crystal & symmetry & case & experimental value & theory & remark & result \\
\hline
(Li, In) co-doped layered hexagonal ZnO with 8.33% Li and 8.33% In on the cation sites, layers held flat & - & stress-free, one quasi-random Zn40Li4In4O48 cell & - & r²SCAN & not checked against measurements & cell parameter a 3.441 Å; c-axis lattice parameter 4.493 Å \\
hexagonal Hf5CuSb3 & P63/mcm, #193 & - & a = 8.476, c = 5.724 Å (Hf5Sn3Cu type) & r²SCAN & - & unit-cell edge length a 8.530 Å; c-axis lattice parameter 5.728 Å \\
rutile TiO2 with 1 Mg for Ti and 1 O vacancy in 8 formula units & - & lowest arrangement found, (110) film clamped to the lattice of RuO2, space group P1, the ideal rutile cell's axes a ≤ b & - & GGA-PBEsol & not checked against measurements; for one orientation of the dopants & lattice parameter along the a axis 4.510 Å; b 4.515 Å; c-axis lattice constant 3.094 Å; V/Z 31.46 Å3; greatest deviation of any interaxial angle from 90° 2.7 deg \\
(Mg, V) co-doped layered hexagonal AlN with 33.3% Mg and 16.7% V on the cation sites, layers held flat & - & stress-free, one quasi-random Al24Mg16V8N48 cell & - & r²SCAN & not checked against measurements & cell parameter a 3.397 Å; c-axis lattice parameter 4.174 Å \\